Computed values

Task: estimate the DFT (LDA) result for the (001) facet of Au6 Cu5 Ni1 (Immm, #71) (film thickness 17.9 Å).
Answer: workfunction 5.24 eV

Q: What does DFT-PBEsol give for Bi2 Ga1 Hf3 Zr3 (P-62m, #189)?
A: The minimum optical phonon frequency ω_min at the Γ point (imaginary modes negative) is 75.23 cm^-1.

Task: estimate the hybrid DFT (HSE06) result for Au1 Mg1 Y2 (P4/mmm, #123).
Answer: theoretical energy gap 0.00 eV

Task: estimate the hybrid DFT (HSE06) result for a neutral Al vacancy in Zr3CoPtNiAl3 (P3) (27-atom cell, from the pure elements) (remark: doubtful: it includes the strain energy of another functional's geometry).
Answer: E_form 3.34 eV

Task: estimate the r2SCAN-L result for Si substituting for Sb (site 3 of 4) in InAl5As2Sb4 (P3m1) (1 in 12) (remark: doubtful: it includes the strain energy of another functional's geometry).
Answer: substitution energy 0.97 eV

Task: estimate the DFT (r2SCAN) result for Mo substituting for Ge in CuAl2-type iron digermanide (1 out of 16).
Answer: a-axis lattice constant 5.937 Å, c 4.901 Å, avg. dopant–NN distance (15 neighbors) 2.862 Å and per-atom volume change ΔV/V0 0.248 %

Task: estimate the r2SCAN50 result for Ag1 F6 Na1 Tl2 (R3, #146).
Answer: theoretical largest spacing between adjacent energy levels near the Fermi level 6.682 eV and theoretical occupied-unoccupied gap 6.682 eV

Task: estimate the hybrid DFT (HSE06) result for vanadium substituting for Pb in rock-salt lead monotelluride (Fm-3m, #225) (1 out of 16).
Answer: theoretical largest spacing between adjacent energy levels near the Fermi level 1.364 eV, theoretical occupied-unoccupied gap 1.364 eV, total spin magnetic moment of the cell 3 μ_B and max. atomic spin moment ms 2.686 μ_B
Experiment gives undoped PbTe (rock-salt, Fm-3m) a band gap of 0.3 eV.

Q: What does DFT (r2SCAN) give for ordered In0.25Ga0.75P0.75Sb0.25 (Pmm2, #25)?
A: The a-axis lattice constant is 4.020 Å, the cell length b is 8.164 Å and the c is 5.706 Å.

Q: What does r2SCAN+rVV10 give for Fe3PtNi4 (Cmmm)?
A: The net magnetization is 1.53 Bohr magnetons per atom.

Q: What does mBEEF give for nickel(II) aluminate (NiAl2O4) (I4_1/amd, #141) (remark: doubtful: the cells may be in different spin or electronic states, so their differences needn't come from the stated change)?
A: The average DOS within approximately ±0.4 eV of the Fermi level is 0.444 states/eV per atom and the max. atomic spin moment ms is 1.651 μ_B.

Q: What does PET-OMat-S (machine-learned potential) give for the (110) surface of La5As4Bi (I4/mmm) (6.2 Å film)?
A: The γ_surf is 0.48 J/m2.

Task: estimate the MEAM (force field) result for Co7 Pt1 (Fm-3m, #225).
Answer: B0 214 GPa

Q: What does r2SCAN+rVV10 give for neutral He in an interstitial position in magnesium telluride (MgTe) (R-3m, #166) (Mg-rich limit, 28-atom supercell) (remark: doubtful: it includes the strain energy of another functional's geometry)?
A: The E_form is 0.30 eV.

Task: estimate the PET-OMat-S (machine-learned potential) result for Mg1 Rh2 Si1 Sn1 Y1 (C2/m, #12).
Answer: B0 97 GPa

Task: estimate the DFT-PBEsol result for Sn substituting for Bi in Mg2InBi (P4/mmm) (1 in 8).
Answer: substitution energy -0.02 eV

Q: What does PBEsol+DMFT give for Cr substituting for Mn in SrMn2F6 (C2/m) (1 in 8) (remark: not the ground state)?
A: The max. long-lived d moment (PM state) is 4.920 μ_B and the max. instantaneous d moment is 4.928 μ_B.

Task: estimate the rVV10 result for a two-dimensional crystal of Al2 Mg2 Se3 Te2 (P-3m1, #164) (number of layers: 2).
Answer: cleavage energy Ecl 0.32 J/m2

Q: What does DFT (r2SCAN) give for a neutral Ga-on-B antisite in InGaB2N4 (I-42m) (72-atom cell, from the pure elements) (remark: doubtful: the cell isn't fully relaxed)?
A: The E_form is -0.50 eV.

Task: estimate the optB88-vdW result for Al substituting for Pd in PdF2 (Pa-3) (1 in 8) (remark: doubtful: it includes the strain energy of another functional's geometry).
Answer: substitution energy -7.91 eV

Task: estimate the r2SCAN+D3(BJ) result for Br1 H8 I1 Sb2 (P4mm, #99).
Answer: effective mass of electrons 0.53 m₀

Q: What does DFT (LDA) give for Ti substituting for Sc in Bi1 Sc1 Se3 (R3m, #160) (Ti doping level: 14.3%)?
A: The total spin magnetic moment of the cell is 1 μ_B and the max. atomic spin moment ms is 0.900 μ_B.

Task: estimate the DFT (r2SCAN) result for Cr1 Ir4 Mn1 Ti6 (Amm2, #38).
Answer: mass per unit volume 11.25 g/cm^3, nearest-neighbor distance averaged over all atoms 2.623 Å, a-axis lattice constant 6.156 Å, cell length b 4.306 Å, c 12.95 Å and average distance from Mn to its 8 nearest neighbors 2.641 Å

Q: What does DFT (LDA) give for a neutral Hg-on-Cd antisite defect (site 2 of 2) in Cd2 Hg1 S6 Zn3 (Pm, #6) (relative to the pure elements, supercell of 24 atoms) (remark: doubtful: it includes the strain energy of another functional's geometry)?
A: The E_form is 0.59 eV.